DFT results

rev-vdW-DF2 gives PtSnWS6 [P3m1] an E_form of -0.5 eV per atom.

PBEsol+D3 predicts that Cs2CdPbCl6 [Fm-3m] has an E_form of -1.7 eV per atom.

DFT (PBEsol) predicts that MgHgF3 [Pm-3m] has an E_form of -2.4 eV per atom.

PET-OMat-S (machine-learned potential) predicts that Sr2CdTeS6 [I4/m] has an E_form of -0.8 eV per atom.

r2SCAN meta-GGA predicts that InPO3 [R32] (remark: doubtful: it includes the strain energy of another functional's geometry) has an E_form of -1.0 eV per atom.

SCAN predicts that Ge5Si7 [P3m1] (remark: doubtful: it includes the strain energy of another functional's geometry) has an E_form of 0.0 eV per atom.

Experimentally, Fe3O4 (Fd-3m) has a formation enthalpy of -1118 kJ/mol (magnetite, 298 K). PW91 predicts that cubic triiron tetraoxide (remark: doubtful: it includes the strain energy of another functional's geometry) has an E_form of -1.3 eV per atom.

DFT (PBEsol) predicts that Na6S2HCl [C2] has an E_form of -0.9 eV per atom.

DFT (PBEsol) gives Mg2SSe [R3m] an E_form of -1.3 eV per atom.

DFT (PBEsol) predicts that VTi3Si3Ge [Pm] has an E_form of -0.5 eV per atom.

DFT (PBEsol) predicts that YGe2NbO8 [I-4] has an E_form of -2.4 eV per atom.

MACE-MPA-0 (machine-learned potential) gives Nb2MnB2 [P4/mbm] an E_form of -0.7 eV per atom.

DFT (PBE) predicts that HfAlC2 [P4/mmm] has an E_form of -0.1 eV per atom.

DFT (PBE) gives PtTl4 [Im-3m] (remark: doubtful: it includes the strain energy of another functional's geometry) an E_form of 0.1 eV per atom.

SevenNet-l3i5 (machine-learned potential) gives HfZr2Ti2N5 [R-3m] an E_form of -1.7 eV per atom.

DFT (PBE) gives Ca5ZnO6 [Amm2] (remark: doubtful: it includes the strain energy of another functional's geometry) an E_form of -2.7 eV per atom.

SevenNet-0 (machine-learned potential) predicts that VNi4Si10 [R-3m] has an E_form of -0.3 eV per atom.

DFT (PBEsol) gives TaHf2WO8 [Cmm2] an E_form of -2.8 eV per atom.

r2SCAN meta-GGA predicts that Cd2SnSiO6 [R3] has an E_form of -1.9 eV per atom.

DFT (PBEsol) gives Ge3As4 [P63] an E_form of 0.2 eV per atom.

DFT (PBE) predicts that PdAg4Cd2Au [R-3m] has an E_form of -0.1 eV per atom.

r2SCAN meta-GGA predicts that InGaAlN3 [P63mc] has an E_form of -0.7 eV per atom.

PET-MAD-S 1.6 (machine-learned potential) gives SrMgH4 [P4/mmm] an E_form of -0.3 eV per atom.

As measured, LiBr (Fm-3m) has a formation enthalpy of -83.7 kcal/mol (single crystal, 298 K). vdW-DF2 predicts that wurtzite lithium bromide [P63mc] has an E_form of -1.9 eV per atom.

DFT (PBE) gives Li2TaNbO6 [R-3] an E_form of -2.7 eV per atom.

DFT (PBEsol) gives BiNbSe4 [Cmmm] an E_form of -0.3 eV per atom.

rSCAN predicts that Al4P3As [I-42m] has an E_form of -0.7 eV per atom.

DFT-LDA predicts that MnCoPtNi [Pmmm] (remark: doubtful: it includes the strain energy of another functional's geometry) has an E_form of 0.0 eV per atom.

r2SCAN meta-GGA gives Sc3GaC [Pm-3m] an E_form of -0.8 eV per atom.

r2SCAN meta-GGA predicts that xenotime yttrium(III) phosphate [I41/amd] has an E_form of -3.4 eV per atom.

rev-vdW-DF2 predicts that TiPt2S3Se3 [P3m1] has an E_form of -0.7 eV per atom.

optB88-vdW predicts that Pt3SSe5 [P3m1] has an E_form of -0.4 eV per atom.